We ran PBEsol on ordered LiZnAs0.25P0.75 in P-43m and found that its average electron effective mass is 0.29 m_e.
We ran LDA on perovskite-type YRh3B and found that its density of states N(E) averaged over approximately EF ± 0.2 eV is 0.671 states/eV per atom.